Computed values

- MgZnSc4S8 in F-43m, #216: GGA-PBEsol conduction-band effective mass 0.35 m0